[DFT-r2SCAN] La4Ga2Si3Ge3 (space group C2): mean atomic volume = 23 Å3/atom
[HSE12s] GaPt5 (space group #65): mean atomic volume = 15 Å3/atom